Compound; Symmetry; Case; Functional; True tensile stress (at 10% tensile strain) [GPa]
copper; #225; ordered Ni-for-Cu substitution (1 per 16 Cu sites), neutral Im-3m Cu₁₅Ni cell, [110] uniaxial tensile loading, all other stresses relaxed to zero; DFT-PBEsol; 5.38